DFT results

[DFT (r2SCAN)] Ho2CuS (Cmcm), (1 0 1)-oriented surface: vacuum work function = 3.0 eV
[DFT (r2SCAN)] HfVIr (Imma), (121) surface: vacuum work function = 4.1 eV
[r²SCAN+rVV10] Li3Ag3Sn (P63/m), (20-21)-oriented surface: vacuum work function = 3.7 eV
[r²SCAN+rVV10] Ni2Ir (Immm), (1 0 1)-oriented surface: vacuum work function = 5.3 eV
[DFT (r2SCAN)] tetragonal pentamolybdenum trisilicide, (1 0 0)-oriented surface: vacuum work function = 4.1 eV
[DFT (r2SCAN)] Ta2Nb2C3 (C2/m), (2 0 1)-oriented surface: vacuum work function = 3.5 eV
[DFT (r2SCAN)] Mo3N2 (R-3m), (10-11) surface: vacuum work function = 4.5 eV
[DFT (r2SCAN)] Nb2Sn (I4/mmm), (1 0 3)-oriented surface: vacuum work function = 4.2 eV
[r²SCAN+rVV10] Y6GaTe2S3 (C2/m), (1 0 -1)-oriented surface: vacuum work function = 3.0 eV
[DFT (r2SCAN)] Ba3Ag4Cd4 (Immm), (121) surface: vacuum work function = 2.9 eV
[DFT (LDA)] Nb3N (Pnma), (0 0 1)-oriented surface: vacuum work function = 3.9 eV
[DFT (r2SCAN)] Y3SnSe2 (C2/c), (1 0 -1)-oriented surface: vacuum work function = 3.3 eV
[DFT (r2SCAN)] CaCu2Sn2 (P4/nmm), (2 0 1)-oriented surface: vacuum work function = 3.9 eV
[r²SCAN+rVV10] Lu2In (P63/mmc), (21-30)-oriented surface: vacuum work function = 3.6 eV
[DFT (r2SCAN)] Tb2MgIr2 (C2/c), (1 0 1)-oriented surface: vacuum work function = 3.7 eV
[DFT (r2SCAN)] FeCo3Ga4 (P4/mmm), (1 0 4)-oriented surface: vacuum work function = 4.6 eV
[DFT (r2SCAN)] shandite-type Ni3In2Se2, (0001)-oriented surface, no spin: vacuum work function = 4.7 eV
[DFT (r2SCAN)] Hf3Ti2Ge3 (P63/mcm), (10-10)-oriented surface: vacuum work function = 4.6 eV
[DFT (PBEsol)] Zr2ZnN (Cmcm), (1 5 0)-oriented surface: vacuum work function = 3.5 eV
[DFT (r2SCAN)] ThCu2Ge2 (C2/m), (201) surface: vacuum work function = 3.9 eV
[DFT (r2SCAN)] Ti2Cu3 (P4/nmm), (1 0 1)-oriented surface: vacuum work function = 3.8 eV
[DFT (r2SCAN)] ZrTiIr (Pnma), (1 0 1)-oriented surface: vacuum work function = 3.9 eV
[DFT (r2SCAN)] In5Se (C2/m), (111) surface: vacuum work function = 4.0 eV
[DFT (r2SCAN)] Au2Cd3 (R-3m), (01-15)-oriented surface: vacuum work function = 4.5 eV